First-principles data

PBEsol ΔSCF on r²SCAN geometries gives a beryllium–hydrogen defect pair (Be_Ga–H_i) in hexagonal GaN (charge 0, atom: Be with 3 N at 1.70 Å, part of the defect) (remark: such values missed their lab check, which had only other elements) a Be 1s BE shift referenced to the beryllium-on-gallium defect with charge -1 of 0.76 eV.
HSE06 ΔSCF on r²SCAN geometries gives Be on Al's site next to Sc on Al's site in wurtzite AlN in P63mc (charge -1, atom: Be with 4 N at 1.78 to 1.92 Å, part of the defect) (remark: such values missed their lab check, which had only other elements) a Be 1s BE shift referenced to the beryllium-on-aluminum defect with charge -1 of 0.01 eV.
PBEsol ΔSCF on r²SCAN geometries predicts that Be on Ga's site next to S on As's site in zinc-blende GaAs in F-43m (charge 0, atom: Be with 1 S at 2.29 Å and 3 As at 2.30 Å, part of the defect) (remark: such values missed their lab check, which had only other elements; one k-point can split like atoms by about 0.3 eV; less sure, as charge may have moved towards the hole) has a Be 1s BE shift referenced to the beryllium-on-gallium defect with charge -1 of 0.77 eV.
r²SCAN ΔSCF predicts that a beryllium–gallium defect pair (Be_Si–Ga_Si) in 4H-CSi (4H polytype, charge -1, on the Si site with 4 C at 1.89 to 1.90 Å, atom: Be with 4 C at 1.82 to 2.20 Å, part of the defect) (remark: such values missed their lab check, which had only other elements; the ground state's spin is unsure) has a Be 1s BE shift referenced to the beryllium-on-silicon defect with charge -2 of 0.78 eV.